Calculated properties

r²SCAN+U predicts that V4MnO12 in C2, no. 5 has an average atomic basin volume of manganese from Bader analysis of 6.6 Å³, an average atomic basin volume of vanadium from Bader analysis of 7.4 Å³ and an average atomic basin volume of oxygen from Bader analysis of 15.9 Å³.
DFT-r2SCAN predicts that Cu4SrP2 in P42/mnm, no. 136 has an ε″ (interband, 3 eV) of 10 and an ε″ (interband, 5 eV) of 7.5.